Computed values

- InAl3P4 (P-43m), Mg on Al's site, in the growth that favours it most: r2SCAN with HSE06 band edges (remark: further charges may be stable) formation energy with Fermi level in mid gap 0.48 eV
- Mg2TeSe (Cm), F on Te's site, site 2a at 0.43 0 0.8, in the growth that favours it most: r2SCAN+rVV10 with HSE06 band edges formation energy with Fermi level at valence band top (charge +1) -0.23 eV, formation energy with Fermi level at valence band top (charge 0) 2.06 eV, formation energy with Fermi level at valence band top (charge -1) 4.59 eV
- ordered zinc-blende In0.5Ga0.5As, P–vacancy pair moving on the As sublattice, 1+ charge state: DFT (r2SCAN) migration barrier (within the (0 0 1) plane) 2.48 eV, top of the highest hop in which the guest moves 2.48 eV, upper bound on the migration barrier (in all three dimensions) 2.82 eV
- ordered In1.5Al0.5O3 (R-3, No. 148), substitutional Mg on the Al site, at (0, 0, 0.5) on the 3b Wyckoff position: r2SCAN with HSE06 band edges (remark: further charges may be stable) transition level above valence band (0/-1) 0.86 eV, transition level below conduction band (0/-1) 2.48 eV
- MgHfO3 (magnesium hafnate) (R-3, No. 148), (01-12) surface plane, 2 O termination above MgHf, from the bulk band edges: hybrid DFT (HSE06) electron affinity 0.38 eV
- (11-20) Sr3CoIrO6 surface (R-3c, No. 167), 2 Sr termination above 2 O, from the bulk band edges: DFT (r2SCAN) ionization energy 2.28 eV
- Li8N2Te (I4_1md, No. 109), substitutional vanadium on the Li site, at (0, 0.15, 0.18) on the 8b Wyckoff position: hybrid DFT (HSE06) transition level above valence band (+4/+3) 0.39 eV, transition level below conduction band (+4/+3) 2.99 eV, transition level above valence band (+3/+2) 0.99 eV, transition level below conduction band (+3/+2) 2.39 eV, transition level above valence band (+2/+1) 1.93 eV, transition level below conduction band (+2/+1) 1.46 eV
- KBi2CuS4 (Cmc2_1, No. 36), substitutional Fe on the Cu site: r2SCAN with HSE06 band edges (remark: further charges may be stable) emission width at 300 K (hole capture at charge +1) 0.34 eV
- Pt2IrTe6 (P-31m, No. 162): r2SCAN+rVV10 layer strain when freed -3.1 %, layer spacing in the crystal 5.30 Å, shortest contact between layers 3.46 Å
- (100) PbFCl-type zirconium oxysulfide surface, ZrOS termination above ZrOS, from the bulk band edges: DFT (r2SCAN) electron affinity 4.85 eV
- Zn2TeSe (Cm), (010) surface, ending in Zn2TeSe over Zn2TeSe: r2SCAN+rVV10 surface energy 0.46 J/m2
- (001) Co5Al3 surface (Cmmm, No. 65), Co3Al termination above Co2Al2 and, on the other side, Co2Al2 termination above Co3Al: DFT (r2SCAN) mean surface energy 2.33 J/m², mean tensile surface stress averaged over directions 2.1 N/m